Calculated properties

| Crystal | Space group | Case | Functional | Remark | Result |
|---|---|---|---|---|---|
| CdPb5SeTe5 | P3m1 | -2.4% biaxial strain in the (0001) plane | GFN1-xTB (tight binding) | - | total energy per atom referenced to zero strain 6.710 meV/atom; avg. in-plane stress (+ = tension) -1.576 GPa |
| BiNiRhSbSr | P4/nmm | +4.5% shear strain between [100] and [001] | MACE-MPA-0 (machine-learned potential) | - | total energy per atom referenced to zero strain 3.354 meV/atom; tangential stress 1.139 GPa |
| Cr2Ir | Cmcm | -3% biaxial strain in the (001) plane | PBEsol | - | total energy per atom referenced to zero strain 26.28 meV/atom; avg. in-plane stress (+ = tension) -14.34 GPa |
| Pb3STe2 | Immm | -1.5% biaxial strain in the (010) plane | r2SCAN | - | total energy per atom referenced to zero strain 6.242 meV/atom; avg. in-plane stress (+ = tension) -2.131 GPa |
| PbPt7 | Fm-3m | +2% biaxial strain in the (110) plane | SevenNet-0 (machine-learned potential) | - | total energy per atom referenced to zero strain 7.312 meV/atom; avg. in-plane stress (+ = tension) 3.918 GPa |
| Co3Ni | I4/mmm | -1% uniaxial strain along [110] | SevenNet-0 (machine-learned potential) | - | total energy per atom referenced to zero strain 0.535 meV/atom; uniaxial stress (tension positive) -1.719 GPa |
| Ba3Ni2O6 | I4/mmm | -2.4% biaxial strain in the (100) plane, other dimensions held | r2SCAN | doubtful: two programs disagree under PBEsol | total energy per atom referenced to zero strain 14.56 meV/atom |
| Pd3V | P63/mmc | +0.75% biaxial strain in the (0001) plane | PBEsol | - | total energy per atom referenced to zero strain 1.840 meV/atom; avg. in-plane stress (+ = tension) 2.794 GPa |
| Nb3Si2 | P4/mbm | +1.6% biaxial strain in the (100) plane | MACE-MPA-0 (machine-learned potential) | - | total energy per atom referenced to zero strain 9.003 meV/atom; avg. in-plane stress (+ = tension) 5.574 GPa |
| C11H13ClN2O | P-1 | +1.5% uniaxial strain along [100] | rVV10 | - | total energy per atom referenced to zero strain 0.078 meV/atom; uniaxial stress (tension positive) 0.184 GPa |
| rock-salt CdTe | Fm-3m | +0.75% biaxial strain in the (111) plane | PET-MAD-S 1.6 (machine-learned potential) | - | total energy per atom referenced to zero strain 0.886 meV/atom; avg. in-plane stress (+ = tension) 0.660 GPa |
| AuNi2Zn | I4/mmm | -2.25% biaxial strain in the (001) plane, other dimensions held | r2SCAN | doubtful | total energy per atom referenced to zero strain 16.33 meV/atom |